DFT results

formula & system & method & remark & result \\
\hline
pristine Si(001)(2×1) & band of the Ge-H stretch of GeH bonded to three Si (one mode per cell) at the reacting site after the step H2O(g) → OH* + H* (at the two atoms of one dimer (bare Si and bare Ge)), A$_{cell}$ = 2.4 nm² & rev-vdW-DF2 & the product may have lower forms & mean bond distance of the stretching bonds 1.552 Å \\
α-cristobalite SiO$_2$(101) surface with 4.9 single silanol groups per nm² & band of the Si-O stretch of O bonded to Hf and Si (mixed with the umbrella of SiH3 bonded to O; antisymmetric Hf-O stretch of O bonded to Hf and Si; the lower in wavenumber of 2 such; one mode per cell) at the reacting site after the step Hf-O-H* + SiH3(NiPr2) → Hf-O-SiH3* + HNiPr2 (earlier: HfCl4 binds at O-H and loses Cl as HCl, then H2O replaces the grafted group's Cl with OH, releasing HCl (three times)), A$_{cell}$ = 1.6 nm² & PBEsol & the product may have lower forms & mean bond distance of the stretching bonds 1.633 Å \\
hydroxylated monoclinic HfO2(-111), with 2.3 terminal OH and 2.3 bridging OH per nm² & band of the O-H stretch of hydrogen-bonded OH bonded to two Hf (the 2nd highest in wavenumber of 3 such; one mode per cell) at the reacting site after the step O-H* + TaCl5 → O-TaCl4* + HCl, 1.3 nm² cell & PBEsol & the product may have lower forms & mean bond distance of the stretching bonds 1.020 Å \\
bare (0001)-oriented Ru & band of the C-H stretch of CH bonded to two C and N (2 modes per cell) at the reacting site after the step SiH3(NiPr2) → SiH3* + NiPr2*, A$_{cell}$ = 1.0 nm² & r2SCAN+rVV10 & the product may have lower forms & mean bond distance of the stretching bonds 1.117 Å; Cartesian interatomic force constant along the bond 21.7 eV/Å² \\
β-Si$_3$N$_4$(0001) with 6.0 NH$_2$/nm² and 6.0 NH/nm² & band of the symmetric C-H stretch of CH3 bonded to C (one mode per cell) at the reacting site after the step N-H* + Ru(EtCp)(dmpd) → N-Ru(EtCp)* + Hdmpd (dmpd = 2,4-dimethylpentadienyl), A$_{cell}$ = 1.5 nm² & PBEsol & the product may have lower forms & mean bond distance of the stretching bonds 1.103 Å \\
amorphous InGaZnO4 with 6.9 OH per nm² & band of the O-H stretch of hydrogen-bonded OH bonded to Ga and In (one mode per cell) at the reacting site before the step O-H* + AlMe3 → O-AlMe2* + CH4, 1.2 nm² cell & r2SCAN+rVV10 & one small patch, and a learned potential made the glass & mean bond distance of the stretching bonds 0.983 Å; Cartesian interatomic force constant along the bond 40.0 eV/Å²; hydrogen-bonding distance r(H···O) 1.81 Å \\
hydrogen-terminated germanium (100)-(2×1) with one hydrogen atom at each end of every dimer & band of the C-C stretch of CH3 bonded to C (mixed with the rock of CH3 bonded to C; N-C stretch of CH2 bonded to C and N; the lower in wavenumber of 2 such; 3 modes per cell) at the reacting site after the step Ge-H* + Hf(NEtMe)4 → Ge-Hf(NEtMe)3* + HNEtMe, A$_{cell}$ = 1.3 nm² & rev-vdW-DF2 & the product may have lower forms & mean bond distance of the stretching bonds 1.526 Å \\